DFT results

Task: estimate the ωB97M-V//ωB97X-D3(BJ) result for the gas-phase ion-pair formation e⁻ + HO2 → OH⁺ + O⁻ + e⁻ (parent molecule: hydroperoxyl radical) (remark: not checked against measurements).
Answer: 0 K thermochemical threshold energy 14.38 eV

Task: estimate the HSE06 + Boltzmann transport with a constant relaxation time result for Ca5Au2 (C2/c) (r2SCAN structure, axes b < c < a) (remark: the same calculation in r2SCAN missed its lab check on Hall coefficients for a constant mean free path; the mean Hall coefficient's sign depends on the scattering that is assumed).
Answer: directionally averaged low-field Hall coefficient R_0 at T = 295 K -1.41 ×10⁻¹⁰ m³/C

Q: What does CCSD(T)//ωB97X-D3(BJ) give for the gas-phase dissociative ionization e⁻ + Mo(dmae) → Mo⁺ + dmae + 2 e⁻ (dmae: 2-dimethylaminoethoxo) (remark: not checked against measurements)?
A: The 0 K thermochemical threshold energy is 10.53 eV.

Task: estimate the PBE0-D3(BJ) result for the gas-phase reaction HfCl3(NEt2) → HfCl2(NEt2) + Cl (remark: not checked against measurements).
Answer: enthalpy of bond dissociation at 298 K 508.9 kJ/mol and ΔS(298 K, 1 bar) for the reaction 141 J/(mol K)

Q: What does r2SCAN+rVV10 give for the reaction [C6H6N]* + MoOCl4 → Cl* + [C6H6N]MoOCl3 at a full inhibitor layer of aniline (bound by aniline → C6H6N* + ½ H2; 4.5 per nm²) on clean TiN(100) (1.78 nm² cell) (remark: an unconfirmed saddle; other bonds change too)?
A: The Mo–N distance between the reacting atoms in the transition state is 2.78 angstrom, the Cl–Ti distance between the reacting atoms in the transition state is 2.46 angstrom and the Mo–Cl distance between the reacting atoms in the transition state is 2.46 angstrom.

Q: What does LDA give for Al-doped polar orthorhombic Hf0.5Zr0.5O2 (Pca2₁) with Al on 6.25% of cation sites and charge-compensating vacancies on 1.56% of O sites ((001) film at -2% biaxial strain, one quasi-random Hf15Zr15Al2O63 cell, uniform polarization reversal through the tetragonal structure) (remark: the same calculation in r2SCAN+rVV10 missed its lab check; real films switch at far lower fields)?
A: The intrinsic E_c from the steepest slope of the path (forward) is 11.1 MV/cm and the ideal coercive field from the steepest point of the switching energy profile, backward is 7.1 MV/cm.

Task: estimate the HSE06 at r2SCAN's lattice result for the C–C complex (C_{i}–C_{Si}) in 4H-carborundum (P63mc) (4H polytype, charge +2, Cs symmetry, local vibrational mode: the 2nd highest of 5).
Answer: harm. freq. 1193 cm^-1

Q: What does a collision-limit estimate on CCSD(T)//PBE0-D3(BJ) with Lindemann falloff give for the gas-phase reaction CO2 → CO + O (remark: not checked against measurements; the products need a change of spin)?
A: The upper-limit log10 k (k in s⁻¹) at 300 °C with 100 Pa of N2 as bath gas is -36.4.

Task: estimate the a collision-limit estimate on PBE0-D3(BJ) result for the gas-phase reaction SiF4 → SiF3 + F (remark: not checked against measurements).
Answer: upper bound on log10(k∞/s⁻¹) at 200 °C -54.0, upper bound on log10(k∞/s⁻¹) at 300 °C -41.4 and upper bound on log10(k∞/s⁻¹) at 400 °C -32.5

Q: What does r2SCAN+rVV10 give for La substituting for Al at the 180° domain wall on (11-20) in wurtzite AlN (the armchair inversion boundary, charge 0, one defect per 107 Å² of wall) (remark: not checked against measurements; a deeper place may be missing)?
A: The binding energy of the defect to the domain wall, positive for attraction is 0.052 eV.

Q: What does r2SCAN+rVV10 give for wurtzite-structure GaN containing 6.25 at.% zinc and 2.08 at.% molybdenum relative to total cations (stress-free, one quasi-random Ga44Zn3MoN48 cell, single domain)?
A: The clamped-ion piezoelectric constant e33 is -0.88 C m⁻², the internal-strain term of e33 is 1.66 C m⁻² and the C33 (clamped-ion) is 453 GPa.

Q: What does r2SCAN+rVV10 give for acetylacetone (enol) adsorbed on AlN(0001), with NH2 on three in four of the top Al atoms and NH3 on the rest (coverage 1.00 per nm², intact) (remark: the slab has an unscreened polarization field)?
A: The min. nonbonded d(H···H), adsorbate-surface is 2.22 angstrom.

Task: estimate the scalar-relativistic r2SCAN result for an isolated pair of neutral Nb and Pt atoms (lowest electronic state found, relative to the separate atoms) (remark: not checked against measurements; lacks spin-orbit coupling, which matters here).
Answer: energy relative to the separated atoms at R = 1.1 Å 146.7 eV, energy relative to the separated atoms at R = 1.2 Å 89.64 eV, energy relative to the separated atoms at R = 1.3 Å 53.98 eV, energy relative to the separated atoms at R = 1.4 Å 31.36 eV, energy relative to the separated atoms at R = 1.5 Å 17.14 eV and energy relative to the separated atoms at R = 1.6 Å 8.221 eV

Q: What does PBE0-D3(BJ)//ωB97X-D3(BJ) give for the gas-phase dissociative electron attachment e⁻ + GeCl2(OMe2) → GeCl(OMe2) + Cl⁻ (remark: not checked against measurements)?
A: The 0 K thermochemical threshold energy is 0.59 eV.

Task: estimate the ωB97X-D3(BJ) result for gaseous InH2(NH2)⁺ (doublet, cation of: amidodihydridoindium).
Answer: center-to-ligand In-H separation 1.668 angstrom, d(In–N) 2.335 angstrom, H–In–H angle 159 ° and bond angle ∠(H–In–N) 100 °

Q: What does HSE06 + Boltzmann transport with a constant mean free path give for CuS2 (Pnnm) (r2SCAN structure, axes c < a < b) (remark: the same calculation in r2SCAN missed its lab check)?
A: The 295 K Hall concentration (unsigned, from the mean Hall coefficient) is 3.59 ×10²² cm⁻³ and the μ_Hall/ℓ (T = 295 K, MFP ℓ in nm) is 1.43 cm²/(V s).

Q: What does HSE06 give for the H–C complex (H_{i}–C_{O}) in polar orthorhombic hafnium(IV) oxide (Pca21) (in its lowest form at each charge) (remark: not checked against measurements)?
A: The formation enthalpy change ΔH_f of the defect (q = +1, E_F = E_VBM) at -1.5% hydrostatic volumetric strain is 129 meV, the formation enthalpy change ΔH_f of the defect (q = +1, E_F = E_VBM) at +1.5% hydrostatic volumetric strain is -134 meV, the strain-induced shift in formation energy under -2% in-plane biaxial strain on (001), q = +1, E_F = E_VBM is 192 meV, the strain-induced shift in formation energy under +2% in-plane biaxial strain on (001), q = +1, E_F = E_VBM is -186 meV, the change in defect formation energy at -1% strain under uniaxial stress along [100], charge state +1, Fermi level at the VBM is -11 meV and the change in defect formation energy at +1% strain under uniaxial stress along [100], charge state +1, Fermi level at the VBM is 9 meV.

Task: estimate the a collision-limit estimate on ωB97M-V//PBE0-D3(BJ) result for the gas-phase reaction Pt(MeCp)Me3 → PtMe3 + MeCp (remark: not checked against measurements).
Answer: upper bound on log10(k∞/s⁻¹) at 200 °C -12.4, upper bound on log10(k∞/s⁻¹) at 300 °C -6.6 and upper bound on log10(k∞/s⁻¹) at 400 °C -2.5

Task: estimate the r2SCAN+rVV10 result for Y-doped polar orthorhombic Hf0.5Zr0.5O2 (Pca2₁) with Y on 6.25% of cation sites and charge-compensating vacancies on 1.56% of O sites (stress-free, one quasi-random Hf15Zr15Y2O63 cell, lowest unconstrained path found for polarization reversal in 32 formula units).
Answer: volume per cation at the transition state 33.81 Å3 and calculated band-gap energy (at the transition state) 4.21 eV

Task: estimate the PBEsol on r2SCAN geometries result for Zn diffusion via vacancies in pentatitanium trisilicide (Ti5Si3) (P63/mcm) (on Ti's site, paired with a vacancy of Ti) (remark: not checked against measurements; activation energies built on it missed their lab check).
Answer: E_m along [001] 2.57 eV and upper bound on the barrier to 3D long-range migration, E_m 2.81 eV

Q: What does r²SCAN give for an O atom (bonded to 4 In; 3.77 Å from the defect) at interstitial H (charge +1; as a hydroxyl; nearest metals In at 2.4 Å, Ga at 2.7 Å, In at 2.7 Å, In at 2.8 Å and In at 2.9 Å) in amorphous In-Ga-O with In:Ga = 3:1 (remark: not checked against measurements; a learned potential made the glass; without the cell's charged background, about 0.2 eV higher per unit of positive charge; with the core hole its sign may differ)?
A: The initial-state O 1s binding energy relative to the average for oxygen in the defect-free film is -0.12 eV and the O 1s binding energy shift in the initial-state approximation, relative to the same atom without the defect is 0.19 eV.

Task: estimate the RPBE result for carbon (C) (Fd-3m) (in shear on (111) along [11-2], other stresses relaxed) (remark: the same calculation in r2SCAN missed its lab check).
Answer: theoretical strength in shear τ_th (first local maximum of the Cauchy stress) 89.1 GPa

Q: What does rev-vdW-DF2 give for Mo–I bond scission in MoI* to give Mo* and I* on O-modified Mo(110) (8.0 O adatoms per nm²) (1.12 nm² cell) (remark: this method puts whole depositions too far uphill; the layer rearranges into a higher form than its reference, and a lower one may exist)?
A: The reaction energy with each species adsorbed separately is 0.34 eV.

Task: estimate the PBE0-D3(BJ)//ωB97X-D3(BJ) result for gaseous VCl3I⁺ (singlet, cation of: trichloroiodovanadium).
Answer: relative electronic energy of the triplet (singlet = 0) 0.78 eV

Q: What does r2SCAN+rVV10 give for the ligand transfer F* + Si(CH3)4 → CH3* + SiF(CH3)3, which hands CH3 to a top Mg atom (originally bonded to 5 F) on MgF2(110) (1.58 nm² cell) (remark: the ligand ends on another atom)?
A: The C-Mg distance in the product between the atoms that were meant to bond is 3.77 Å.

Q: What does PBEsol ΔSCF on r2SCAN+rVV10 geometries give for a surface Si atom (bonded to 4 O, and to O of the adsorbate; 1.4 Å below the adsorbate-free surface's top heavy atom) beside intact adsorbed RuO4 on dried amorphous SiO2, with strained, exposed Si and 1.4 free OH per nm² (coverage 0.69 per nm²) (remark: its lab check passed, but had no case like this; one small patch, and a learned potential made the glass; the surface is metastable, as it has a lower form)?
A: The Si 2p3/2 XPS binding energy referred to the vacuum level of the surface before adsorption and calibrated to a single measured peak is 109.13 eV and the Si 2p3/2 CLS relative to the substrate component is 0.56 eV.

Task: estimate the r²SCAN result for an O atom (bonded to 2 In and 1 Zn; 3.74 Å from the defect) at an O vacancy holding one H (charge -1; as H on metal; the missing O was bonded to 1 Ga and 3 Zn; nearest metals Ga at 1.7 Å, Zn at 1.8 Å, Zn at 2.1 Å, Ga at 3.7 Å and In at 3.7 Å) in amorphous InGaZnO4 of low density (4.75 g/cm³) (remark: not checked against measurements; a learned potential made the glass; it may ionize in a larger cell; metals trap two of the electrons, and in HSE06 such forms are almost never as stable as charge +1; without the cell's charged background, about 0.2 eV higher per unit of positive charge; with the core hole its sign may differ).
Answer: initial-state O 1s binding energy relative to the average for oxygen in the defect-free film -0.20 eV and O 1s binding energy shift in the initial-state approximation, relative to the same atom without the defect -0.27 eV

Task: estimate the RPBE//rev-vdW-DF2 result for c-C(CH2)CCHCHCH/Pt(111) (remark: the same calculation in rev-vdW-DF2 missed its lab check).
Answer: formation energy relative to CH4(g) and H2(g) 8.14 eV

Task: estimate the HSE06 + Boltzmann transport with a constant mean free path result for CaCu (P21/m) (r2SCAN structure, axes b < a < c) (remark: the same calculation in r2SCAN missed its lab check; so anisotropic that a polycrystal's value can lie far from the mean).
Answer: 295 K Hall concentration (unsigned, from the mean Hall coefficient) 1.67 ×10²² cm⁻³ and μ_Hall/ℓ (T = 295 K, MFP ℓ in nm) 2.08 cm²/(V s)

Task: estimate the r2SCAN+rVV10 result for the etch step (*Ge)SiHF2 + HCl(g) → *GeH + SiHClF2(g) (HCl breaking the last Si-Ge back bond) on Ge(111) surface with each topmost Ge atom bonded to one H atom (1.25 nm² cell) (remark: its k-points omit Γ, so the gap may be too wide).
Answer: highest occupied level of the slab relative to the vacuum level before reaction -4.89 eV, slab conduction band minimum (CBM) including surface states, relative to vacuum, before reaction -3.41 eV and E_HOMO − E_vac of the slab (after the step, any gaseous product desorbed) -4.69 eV

Task: estimate the harmonic transition-state theory on rev-vdW-DF2 result for Ru(10-15): C2H6* → 2 CH3* (remark: this method missed its lab check on barriers).
Answer: 200 °C forward rate constant, log10(k/s⁻¹) -1.5, 300 °C forward rate constant, log10(k/s⁻¹) 1.0, 400 °C forward rate constant, log10(k/s⁻¹) 2.8, 300 °C reverse rate constant per site at unit coverages, log10(k/s⁻¹) -4.8 and log₁₀ of the surface reaction probability per collision from the gas phase at 300 °C -9.6

Q: What does scalar-relativistic PBE0 give for an isolated system of one neutral gallium atom and one neutral molybdenum atom (lowest electronic state found, relative to the separate atoms) (remark: not checked against measurements)?
A: The energy relative to the separated atoms at R = 2.2 Å is -0.390 eV and the energy relative to the separated atoms at R = 2.4 Å is -0.843 eV.